{"formula": "LiBeSnF5", "sg": "C2/m", "xc": "r2SCAN+rVV10", "volume [Å³ per atom]": 12}
{"formula": "ScAlGe (scandium aluminum germanide)", "sg": "I4/mmm", "xc": "r2SCAN", "volume [Å³ per atom]": 18}
{"formula": "BiThTe (bismuth thorium telluride)", "sg": "P4/nmm", "xc": "vdW-DF-cx", "volume [Å³ per atom]": 30}
{"formula": "Pb₂SnF₆ (lead tin fluoride)", "sg": "P2₁/c", "xc": "r2SCAN+rVV10", "volume [Å³ per atom]": 16}